Computed values

Calculations on a surface O atom (bonded to Si, and to Ta of the adsorbate; 0.1 Å above the adsorbate-free surface's top heavy atom) beside the adsorbed product of the step O-Ta(NMe2)4* + H → O-Ta(NMe2)3(NMeCH2)* + H2 (earlier: Ta(NMe2)5 binds at O-H and loses NMe2 as HNMe2) on α-cristobalite SiO2(101) with 4.9 single silanols per nm² (coverage 0.61 per nm²) with r2SCAN+rVV10 (remark: the product may have lower forms) yield an O-Si bond distance of 1.59 Å and an O–Ta bond length to the adsorbate of 2.00 Å.